DFT results

crystal	space group	case	method	remark	result
alpha-alumina	R-3c	Pt at the Al position, charge 0, spin 1/2, about C1 symmetry, nucleus: O with 3 Al at 1.87 to 2.04 Å and 1 Pt at 2.03 Å, 2.03 Å from the atom with the most spin	PBEsol on HSE06 geometries	-	¹⁷O A_iso -14.0 MHz; electron–nuclear dipolar coupling constant T for ¹⁷O (A∥ = A_iso + 2T) -3.76 MHz; ¹⁷O quadrupolar coupling constant C_Q -4.31 MHz; net unpaired spin inside the atomic Voronoi polyhedron 0.019 electrons
monoclinic zirconia	P2_1/c	Ge at the Zr position adjacent to Ge at the Zr position, charge +1, spin 1/2, about Ci symmetry, nucleus: O with 1 Ge at 1.85 Å and 2 Zr at 2.26 to 2.73 Å, with the most spin, mean of 2 alike	DD-PBE0 on HSE06 geometries	-	¹⁷O A_iso -87.2 MHz; electron–nuclear dipolar coupling constant T for ¹⁷O (A∥ = A_iso + 2T) -77.6 MHz; ¹⁷O quadrupolar coupling constant C_Q 7.29 MHz; net unpaired spin inside the atomic Voronoi polyhedron 0.482 electrons
β-gallium oxide	C2/m	Li at the Ga position, charge +1, spin 3/2, on the Ga site with 4 O at a mean 1.84 Å, about Cs symmetry, nucleus: O with 3 Ga at 1.85 to 2.01 Å, 4.91 Å from the atom with the most spin, mean of 2 alike	r²SCAN on HSE06 geometries	the ground state is unsure; in a test radical the isotropic part was over 25% off the all-electron value	¹⁷O A_iso -14.3 MHz; electron–nuclear dipolar coupling constant T for ¹⁷O (A∥ = A_iso + 2T) -9.98 MHz
hafnon (hafnium silicate)	-	N at the O position adjacent to antisite Si on the Hf sublattice, charge -2, spin 1/2, about C1 symmetry, nucleus: O with 1 Si at 1.59 Å and 1 Hf at 2.07 Å, 2.81 Å from the atom with the most spin	DD-PBE0 on HSE06 geometries	-	¹⁷O A_iso -51.7 MHz; electron–nuclear dipolar coupling constant T for ¹⁷O (A∥ = A_iso + 2T) -3.92 MHz; ¹⁷O quadrupolar coupling constant C_Q -2.77 MHz; net unpaired spin inside the atomic Voronoi polyhedron 0.047 electrons
ferroelectric orthorhombic hafnium oxide	-	Zr at the Hf position adjacent to a native O interstitial, charge +1, spin 1/2, about C1 symmetry, nucleus: O with 2 Hf at 2.04 to 2.15 Å and 1 Zr at 2.18 Å, 2.44 Å from the atom with the most spin	PBEsol on HSE06 geometries	this charge is never the stable one; the electron may be partly the host's own	¹⁷O A_iso -3.83 MHz; electron–nuclear dipolar coupling constant T for ¹⁷O (A∥ = A_iso + 2T) -11.3 MHz; ¹⁷O quadrupolar coupling constant C_Q 0.98 MHz; net unpaired spin inside the atomic Voronoi polyhedron 0.072 electrons
hexagonal lanthanum oxide	P-3m1	Al at the La position adjacent to N at the O position, charge +2, spin 1/2, on the O site with 4 La at a mean 2.39 Å, about C1 symmetry, nucleus: O with 1 N at 1.37 Å and 5 La at 2.70 to 3.11 Å, 1.37 Å from the atom with the most spin	r²SCAN on HSE06 geometries	in a test radical the isotropic part was over 25% off the all-electron value	¹⁷O A_iso -40.1 MHz; electron–nuclear dipolar coupling constant T for ¹⁷O (A∥ = A_iso + 2T) -42.5 MHz
zirconium silicate	I4_1/amd	Al at the Si position adjacent to P at the Si position, charge +1, spin 1/2, about Cs symmetry, nucleus: O with 1 Si at 1.63 Å and 2 Zr at 2.12 to 2.31 Å, 2.79 Å from the atom with the most spin, mean of 2 alike	PBEsol on HSE06 geometries	-	¹⁷O A_iso -2.99 MHz; electron–nuclear dipolar coupling constant T for ¹⁷O (A∥ = A_iso + 2T) -7.28 MHz; ¹⁷O quadrupolar coupling constant C_Q 2.29 MHz; net unpaired spin inside the atomic Voronoi polyhedron 0.045 electrons
ordered Hf0.5Zr0.5O2	Pc	Ta at the Hf position adjacent to an O-site vacancy, polar orthorhombic phase, Hf and Zr in alternate (001) planes, charge -2, spin 1/2, on the O site with 1 Hf and 2 Zr at a mean 2.11 Å, about C1 symmetry, nucleus: O with 1 Hf at 2.05 Å, 1 Ta at 2.12 Å and 1 Zr at 2.15 Å, 2.12 Å from the atom with the most spin	r²SCAN on HSE06 geometries	in a test radical the isotropic part was over 25% off the all-electron value	¹⁷O A_iso -9.25 MHz; electron–nuclear dipolar coupling constant T for ¹⁷O (A∥ = A_iso + 2T) -4.52 MHz
wurtzite zinc oxide	-	N at the O position adjacent to Na at the Zn position, charge +2, spin 1, about C1 symmetry, nucleus: O with 4 Zn at 1.92 to 1.98 Å, 2.96 Å from the atom with the most spin	HSE06 hybrid DFT	-	¹⁷O A_iso -3.13 MHz; electron–nuclear dipolar coupling constant T for ¹⁷O (A∥ = A_iso + 2T) -1.52 MHz; ¹⁷O quadrupolar coupling constant C_Q -0.81 MHz; EFG asymmetry (V_xx − V_yy)/V_zz 0.85; net unpaired spin inside the atomic Voronoi polyhedron 0.016 electrons; site-projected net spin of s character (PAW sphere) 0.001 electrons
rutile (titanium dioxide)	-	Cr at the Ti position, charge 0, spin 1, about C2 symmetry, nucleus: O with 2 Ti at 1.93 to 1.96 Å and 1 Cr at 1.94 Å, 1.94 Å from the atom with the most spin, mean of 2 alike	PBEsol on HSE06 geometries	-	¹⁷O A_iso 2.13 MHz; electron–nuclear dipolar coupling constant T for ¹⁷O (A∥ = A_iso + 2T) 1.58 MHz; ¹⁷O quadrupolar coupling constant C_Q -2.22 MHz; net unpaired spin inside the atomic Voronoi polyhedron 0.016 electrons
rutile germanium dioxide	P4_2/mnm	Al at the Ge position adjacent to Ga at the Ge position, charge 0, spin 1, about Cs symmetry, nucleus: O with 2 Ge at 1.85 to 1.89 Å and 1 Al at 1.89 Å, 2.68 Å from the atom with the most spin, mean of 2 alike	HSE06 hybrid DFT	-	¹⁷O A_iso -1.84 MHz; electron–nuclear dipolar coupling constant T for ¹⁷O (A∥ = A_iso + 2T) -2.55 MHz; ¹⁷O quadrupolar coupling constant C_Q 6.05 MHz; EFG asymmetry (V_xx − V_yy)/V_zz 0.79; net unpaired spin inside the atomic Voronoi polyhedron 0.034 electrons; site-projected net spin of s character (PAW sphere) 0.001 electrons
α-quartz SiO2	P3221	C on Si's site next to interstitial Li, charge 0, spin 1/2, about C1 symmetry, nucleus: O with 1 C at 1.32 Å and 1 Si at 1.61 Å, 1.32 Å from the atom with the most spin	DD-PBE0 on HSE06 geometries	-	¹⁷O A_iso -53.9 MHz; electron–nuclear dipolar coupling constant T for ¹⁷O (A∥ = A_iso + 2T) -16.3 MHz; ¹⁷O quadrupolar coupling constant C_Q -10.6 MHz; net unpaired spin inside the atomic Voronoi polyhedron 0.090 electrons